non-crystalline In–Ga–Zn oxide with [In]:[Ga]:[Zn] = 1:1:2, O atom (neighbours Ga at 1.81 Å (which has 4 O), Zn at 2.04 Å (4 O), In at 2.13 Å (5 O)), sample 2, generated by quenching, no defect introduced, smeared by 1 eV, energy axis anchored to the peak position measured for ZnO / LAK with a full core hole on r²SCAN geometries (remark: such values missed their lab check; a learned potential made the glass) / onset of the O K-edge absorption (where the cross-section reaches 0.25 Mb) 531.57 eV / centroid of the O K-edge absorption (over 528 to 548 eV) 538.35 eV / peak energy of the O K-edge absorption (1st of 3 peaks) 534.1 eV / peak energy of the O K-edge absorption (2nd of 3 peaks) 536.4 eV / peak energy of the O K-edge absorption (3rd of 3 peaks) 544.8 eV
amorphous InGaZnO4, O atom (neighbours Ga at 1.95 Å (which has 3 O), Ga at 1.96 Å (5 O), In at 2.06 Å (4 O); 2.37 Å from the defect) at an O vacancy (charge 0; the missing O was bonded to 2 In, 1 Ga and 1 Zn; nearest metals Ga at 1.4 Å, In at 2.0 Å, Zn at 2.5 Å, In at 2.7 Å and Zn at 3.2 Å), broadening = 1 eV, energy calibrated to expt. ZnO peak / LAK with a full core hole on r²SCAN geometries (remark: such values missed their lab check; a learned potential made the glass) / onset of the O K-edge absorption (where the cross-section reaches 0.25 Mb) 531.45 eV / centroid of the O K-edge absorption (over 528 to 548 eV) 538.69 eV / peak energy of the O K-edge absorption (1st of 3 peaks) 533.4 eV / peak energy of the O K-edge absorption (2nd of 3 peaks) 537.8 eV / peak energy of the O K-edge absorption (3rd of 3 peaks) 541.0 eV
non-crystalline In–Ga–Zn oxide with [In]:[Ga]:[Zn] = 1:2:1, O atom (neighbours Ga at 1.82 Å (which has 4 O), Ga at 1.89 Å (5 O), In at 2.09 Å (5 O); 2.66 Å from the defect) at an O vacancy (charge 0; the missing O was bonded to 1 In, 2 Ga and 1 Zn; nearest metals Ga at 1.6 Å, In at 1.7 Å, Ga at 2.5 Å, Zn at 2.6 Å and In at 3.8 Å), broadening = 1 eV, energy calibrated to expt. ZnO peak / r²SCAN with a full core hole (remark: such values missed their lab check; a learned potential made the glass) / onset of the O K-edge absorption (where the cross-section reaches 0.25 Mb) 532.30 eV / centroid of the O K-edge absorption (over 528 to 548 eV) 538.82 eV / peak energy of the O K-edge absorption (1st of 2 peaks) 534.2 eV / peak energy of the O K-edge absorption (2nd of 2 peaks) 540.1 eV
amorphous indium-gallium oxide (3:1 In:Ga), O atom (of a hydroxyl; neighbours In at 2.13 Å (which has 6 O), Ga at 2.20 Å (5 O), In at 2.25 Å (5 O); H at 0.972 Å; 0.97 Å from the defect) at interstitial H (charge +1; as a hydroxyl; nearest metals In at 2.8 Å, Ga at 2.9 Å, In at 2.9 Å, In at 3.1 Å and In at 3.1 Å), broadening = 1 eV, energy calibrated to expt. ZnO peak / r²SCAN with half a core hole (remark: such values missed their lab check; a learned potential made the glass; includes a lasting rearrangement of the glass) / onset of the O K-edge absorption (where the cross-section reaches 0.25 Mb) 533.80 eV / centroid of the O K-edge absorption (over 528 to 548 eV) 539.83 eV / peak energy of the O K-edge absorption (1st of 3 peaks) 535.3 eV / peak energy of the O K-edge absorption (2nd of 3 peaks) 538.7 eV / peak energy of the O K-edge absorption (3rd of 3 peaks) 541.4 eV
non-crystalline In–Ga–Zn oxide with [In]:[Ga]:[Zn] = 1:3:2, O atom (neighbours Zn at 1.88 Å (which has 4 O), Zn at 1.95 Å (4 O), In at 2.12 Å (5 O)), sample 2, generated by quenching, no defect introduced, smeared by 1 eV, energy axis anchored to the peak position measured for ZnO / r²SCAN with half a core hole (remark: such values missed their lab check; a learned potential made the glass) / onset of the O K-edge absorption (where the cross-section reaches 0.25 Mb) 530.88 eV / centroid of the O K-edge absorption (over 528 to 548 eV) 538.76 eV / peak energy of the O K-edge absorption (1st of 5 peaks) 533.1 eV / peak energy of the O K-edge absorption (2nd of 5 peaks) 534.8 eV / peak energy of the O K-edge absorption (3rd of 5 peaks) 538.1 eV / peak energy of the O K-edge absorption (4th of 5 peaks) 540.5 eV
non-crystalline In–Ga–Zn oxide with [In]:[Ga]:[Zn] = 10:1:1, O atom (neighbours Ga at 1.86 Å (which has 4 O), In at 2.05 Å (5 O), In at 2.28 Å (6 O), In at 2.57 Å (6 O); 2.08 Å from the defect) at an O vacancy (charge +2; the missing O was bonded to 2 In and 1 Ga; nearest metals In at 2.0 Å, In at 2.2 Å, Ga at 2.3 Å, In at 3.6 Å and Zn at 3.8 Å), broadening = 1 eV, energy calibrated to expt. ZnO peak / r²SCAN with half a core hole (remark: such values missed their lab check; a learned potential made the glass; includes a lasting rearrangement of the glass) / onset of the O K-edge absorption (where the cross-section reaches 0.25 Mb) 531.12 eV / centroid of the O K-edge absorption (over 528 to 548 eV) 538.69 eV / peak energy of the O K-edge absorption (1st of 3 peaks) 535.0 eV / peak energy of the O K-edge absorption (2nd of 3 peaks) 538.7 eV / peak energy of the O K-edge absorption (3rd of 3 peaks) 545.0 eV
amorphous In-Ga-Zn oxide (In:Ga:Zn = 5:1:3), O atom (of a hydroxyl; neighbours Zn at 2.01 Å (which has 4 O), In at 2.17 Å (5 O), In at 2.30 Å (6 O); H at 1.002 Å; 1.0 Å from the defect) at interstitial H (charge +1; as a hydroxyl; nearest metals Zn at 2.2 Å, Ga at 2.5 Å, In at 2.7 Å, In at 2.7 Å and In at 2.7 Å), 1 eV broadening, energy scale calibrated to ZnO's measured peak / LAK with a full core hole on r²SCAN geometries (remark: such values missed their lab check; a learned potential made the glass; the structure isn't a minimum in HSE06) / onset of the O K-edge absorption (where the cross-section reaches 0.25 Mb) 533.17 eV / centroid of the O K-edge absorption (over 528 to 548 eV) 539.54 eV / peak energy of the O K-edge absorption (1st of 2 peaks) 536.1 eV / peak energy of the O K-edge absorption (2nd of 2 peaks) 539.9 eV
amorphous indium-gallium oxide (1:1 In:Ga), O atom (neighbours Ga at 2.02 Å (which has 5 O), In at 2.07 Å (5 O), In at 2.10 Å (5 O)), sample 1, generated by quenching, no defect introduced, smeared by 1 eV, energy axis anchored to the peak position measured for ZnO / r²SCAN with half a core hole (remark: such values missed their lab check; a learned potential made the glass) / onset of the O K-edge absorption (where the cross-section reaches 0.25 Mb) 530.73 eV / centroid of the O K-edge absorption (over 528 to 548 eV) 538.54 eV / peak energy of the O K-edge absorption (1st of 5 peaks) 533.2 eV / peak energy of the O K-edge absorption (2nd of 5 peaks) 535.1 eV / peak energy of the O K-edge absorption (3rd of 5 peaks) 537.4 eV / peak energy of the O K-edge absorption (4th of 5 peaks) 539.3 eV